DFT results

vacant N site near the interface of Si3N4 on both polar faces of Al0.25Ga0.75N, 3.9 Å into the Al0.25Ga0.75N from interface 1, the metal face, (0001), of Al0.25Ga0.75N against Si3N4, site bonded to 4 Ga / HSE (remark: one site in one model; shallow levels aren't counted) / thermodynamically stable charge state for EF at the Al0.25Ga0.75N valence band maximum: 3 e / stable defect charge state at EF = EC of Al0.25Ga0.75N: -1 e
an N vacancy near the interface of Al2O3 on Al0.25Ga0.75N(0001), 4.0 Å into the Al0.25Ga0.75N from interface 1, the Ga face, (0001), of Al0.25Ga0.75N against Al2O3 / r²SCAN (remark: one site in one model; shallow levels aren't counted) / thermodynamically stable charge state for EF at the Al0.25Ga0.75N valence band maximum: 3 e / stable defect charge state at EF = EC of Al0.25Ga0.75N: 0.00 e
an N dangling bond (backed by two Al and one Ga) with added F near the interface of SiO2 on the polar faces of Al0.25Ga0.75N, 1.0 Å into the Al0.25Ga0.75N from interface 2, the N face, (000-1), of Al0.25Ga0.75N against SiO2 / r²SCAN (remark: one site in one model; shallow levels aren't counted; a lower structure may be missing; the passivant doesn't stay bonded at the defect; the defect moves or rebonds away from this site) / thermodynamically stable charge state for EF at the Al0.25Ga0.75N valence band maximum: 0.00 e / stable defect charge state at EF = EC of Al0.25Ga0.75N: -2 e